DFT results

When a surface Co atom (bonded to 9 Co, and to N of the adsorbate; 0.1 Å above the adsorbate-free surface's top heavy atom) beside the adsorbed product of the step NH3 → NH2* + H* (NH3 dissociates at a bond to H) on bare Co(0001) (coverage 1.19 per nm²) is calculated with RPBE ΔSCF on r²SCAN+rVV10 geometries (remark: its calibration, in a metal, may not carry over; the product may have lower forms; about the mean of a spin-split line), the core-level Co 2p3/2 binding energy (from the Fermi level, calibrated to one measured line) is 778.28 eV.